Task: estimate the r²SCAN with semicore states result for an O atom (bonded to 1 Ga and 3 Zn at 1.84 to 2.27 Å) in amorphous InGaZnO₄ (undefected host, quenched structure no. 7) (remark: such values missed their lab check; a learned potential made the glass).
Answer: oxygen-17 quadrupolar coupling C_Q 2.16 MHz

Q: What does r²SCAN+rVV10 with HSE06 band edges give for the Ca_In defect in InAs (indium monoarsenide) (remark: this method missed its lab check)?
A: The max. stable charge state q is 0.00 e and the lowest stable net charge is -1 e.